Simulation summary

Calculations on C10H6N2O4 [C2/c] with r2SCAN+rVV10 yield an effective mass of electrons in the [101] direction of 2.2 m₀, a conduction-band effective mass at 17° from [10−1] of 8.0 m₀ and an effective electron mass in the b direction of 38 m₀.

With r²SCAN, we obtain for triclinic O₅PPbSb [#2] a conduction-band effective mass at 22° from [110] of 0.53 m₀, a conduction-band effective mass at 18° from [1−10] of 0.60 m₀ and an electron effective mass m_e* at 14° from the (001) normal of 1.9 m₀.

Calculations on Rb2ReBr5Cl [I4mm] with r2SCAN+rVV10 yield an effective mass of electrons in the (001) plane of 2.2 m₀ and an electron m* (∥ c) of 1.2 m₀.

With r2SCAN+rVV10, we obtain for tetragonal Bi₅ClSr₈ [#82] an effective mass of electrons in the (001) plane of 0.19 m₀ and an electron m* (∥ c) of 0.12 m₀.

With r2SCAN+rVV10, we obtain for NaTl2AsCl6 [R-3] an effective mass of electrons in the (001) plane of 0.96 m₀ and an electron m* (∥ c) of 0.60 m₀.

With r2SCAN+rVV10, we obtain for triclinic Br₅KTc [#2] an effective mass of electrons in the [10−1] direction of 0.34 m₀ and a conduction-band effective mass at 18° from [101] of 9.0 m₀.

Calculations on Li2BaS2 [I4/mmm] with r²SCAN yield an effective mass of electrons in the (001) plane of 0.40 m₀ and an electron m* (∥ c) of 31 m₀.

With r2SCAN+rVV10, we obtain for monoclinic K₃La₂S₆Sc [#12] an effective electron mass in the b direction of 0.68 m₀, a conduction-band effective mass at 17° from [101] of 0.74 m₀ and a conduction-band effective mass at 13° from [10−1] of 0.96 m₀.

With r2SCAN+rVV10, we obtain for monoclinic AuSrTe₃Y [#11] a m_n* at 7° to the bc-plane normal of 0.23 m₀, an effective electron mass in the b direction of 0.32 m₀ and an electron effective mass along a direction 7° from [001] of 1.4 m₀.

Calculations on BeTe [P-3m1] with r2SCAN+rVV10 yield an effective mass of electrons in the (001) plane of 0.25 m₀ and an electron m* (∥ c) of 7.7 m₀.

With r2SCAN+rVV10, we obtain for orthorhombic AuCeRbSe₃ [#63] an electron effective mass along [100] of 17 m₀.

With r2SCAN+U, we obtain for tetragonal K₂O₈V₃ [#100] an effective mass of electrons in the (001) plane of 8.3 m₀ and an electron m* (∥ c) of 25 m₀.

With r²SCAN, we obtain for monoclinic F₂In [#15] a m_n* at 4° to the bc-plane normal of 0.44 m₀, an electron effective mass along a direction 4° from [001] of 0.59 m₀ and an effective electron mass in the b direction of 0.62 m₀.

With r2SCAN+rVV10, we obtain for hexagonal ordered WTe₁.₅Se₀.₅ [#187] an effective mass of electrons in the (001) plane of 0.31 m₀.

Calculations on rhombohedral CsRhS₂ [#166] with r²SCAN yield an effective mass of electrons in the (001) plane of 0.42 m₀ and an electron m* (∥ c) of 0.70 m₀.

With r²SCAN, we obtain for Rb5LaMo4O16 [P2/m] an effective electron mass in the b direction of 4.2 m₀, an electron effective mass at 4° from the a axis of 11 m₀ and an electron effective mass m_e* at 4° from the (001) normal of 50 m₀.

Calculations on tetragonal AcBiOSe₂ [#129] with r2SCAN+rVV10 yield an effective mass of electrons in the (001) plane of 0.12 m₀ and an electron m* (∥ c) of 14 m₀.

Calculations on tetragonal Br₆H₈N₂Os [#139] with r2SCAN+rVV10 yield an effective mass of electrons in the (001) plane of 6.3 m₀ and an electron m* (∥ c) of 3.2 m₀.

With r2SCAN+rVV10, we obtain for triclinic OSe₃Te [#1] a m_e* at 11° from the (010) plane normal of 0.88 m₀, an electron effective mass at 8° from the a axis of 3.0 m₀ and an electron effective mass m_e* at 3° from the (001) normal of 6.5 m₀.

Calculations on monoclinic CaO₇Ti₂Zr [#5] with r²SCAN yield a conduction-band effective mass at 12° from [101] of 4.8 m₀, a conduction-band effective mass at 3° from [10−1] of 5.6 m₀ and an effective electron mass in the b direction of 5.8 m₀.

Calculations on rhombohedral Ni₄O₈Ra [#166] with r2SCAN+U yield an effective mass of electrons in the (001) plane of 2.2 m₀.

With r2SCAN+rVV10, we obtain for triclinic F₈O₂V₂Zn [#2] an electron effective mass at 8° from the b axis of 7.0 m₀ and a m_n* at 11° to the bc-plane normal of 29 m₀.

With r2SCAN+rVV10, we obtain for monoclinic GeO₄Pd [#12] an electron effective mass along a direction 2° from [001] of 0.49 m₀, an effective electron mass in the b direction of 1.3 m₀ and a m_n* at 2° to the bc-plane normal of 44 m₀.

Calculations on orthorhombic CCl₂F₂ (Freon 12) [#43] with r2SCAN+rVV10 yield an electron effective mass along [100] of 2.1 m₀, an electron m* (∥ c) of 3.4 m₀ and an effective electron mass in the b direction of 5.5 m₀.